With r²SCAN, we obtain for a Ga atom (bonded to 5 O; 2.33 Å from the defect) at interstitial H (charge -1; as a hydroxyl; nearest metals Ga at 2.3 Å, Ga at 2.5 Å, Ga at 2.6 Å, Ga at 2.9 Å and Ga at 3.2 Å) in Ga$_{2}$O$_{3}$ (amorphous) (remark: not checked against measurements; a learned potential made the glass; metals trap two of the electrons, and in HSE06 such forms are almost never as stable as charge +1; includes a lasting rearrangement of the glass; without the cell's charged background, about 0.2 eV higher per unit of positive charge; with the core hole its sign may differ) an initial-state gallium 1s core-electron binding energy minus its mean value in the film without defects of -0.12 eV and an initial-state Ga 1s core-level shift (CLS) from the same atom's binding energy in the pristine structure of -0.23 eV.
With r²SCAN, we obtain for a Ga atom (bonded to 5 O; to 4 O without the defect; 2.60 Å from the defect) at interstitial H (charge -1; as a hydroxyl; nearest metals Ga at 2.6 Å, Ga at 2.7 Å, Zn at 2.8 Å, In at 2.9 Å and In at 3.0 Å) in amorphous InGaZnO4 of low density (5.53 g/cm³) (remark: not checked against measurements; a learned potential made the glass; metals trap two of the electrons, and in HSE06 such forms are almost never as stable as charge +1; includes a lasting rearrangement of the glass; without the cell's charged background, about 0.2 eV higher per unit of positive charge; with the core hole its sign may differ) an initial-state gallium 1s core-electron binding energy minus its mean value in the film without defects of -0.39 eV and an initial-state Ga 1s core-level shift (CLS) from the same atom's binding energy in the pristine structure of -0.41 eV.